Crystal & Space group & Functional & Width of hyperbolic range [eV] & Mean interband ε2 from 800 to 2500 nm \\
\hline
ZrRh$_{5}$Si & P4/mmm & r2SCAN & 0.00 & 45 \\
Ba$_{2}$Ag$_{3}$Sn$_{5}$ & P$\bar{4}$m2 & r2SCAN & 0.00 & 31 \\